* H_i near the amorphous-Al2O3/β-Ga2O3(-201) heterointerface, within amorphous Al2O3, 4.7 Å off interface 1, attached to 1 O in charge state q = +1, to 2 Al in charge state q = -1: TASK (remark: one site in one model; a metastable level in HSE06; the same calculation in HSE06 missed its lab check) thermodynamic transition level ε(0/-1) relative to the β-Ga2O3 VBM 2.96 eV